First-principles data

OH-terminated α-cristobalite SiO$_2$(101) with 4.9 single Si-OH groups per nm², band of the symmetric C-H stretch of CH2 bonded to C and Si (one mode per cell) at the reacting site after the step O-H* + Si(nPr)(OMe)3 → O-Si(nPr)(OMe)2* + MeOH, 1.6 nm² supercell | r2SCAN+rVV10 (remark: such values missed their lab check in r2SCAN+rVV10; the product may have lower forms) | harmonic wavenumber: 2998 cm^-1 | anharmonic frequency (Morse estimate): 2868 cm^-1 | harmonic freq. (deuterated, H → D): 2180 cm^-1
otherwise H-covered Si(110), band of the Si-H stretch of SiH bonded to Ge and two Si (one mode per cell) at the reacting site before the step SiH2Cl2(g) → SiH2Cl* + Cl* (at two bonded surface atoms (bare Ge and bare Ge)), 1.3 nm² cell | r2SCAN+rVV10 | harmonic wavenumber: 2129 cm^-1 | anharmonic frequency (Morse estimate): 2048 cm^-1 | harmonic freq. (deuterated, H → D): 1531 cm^-1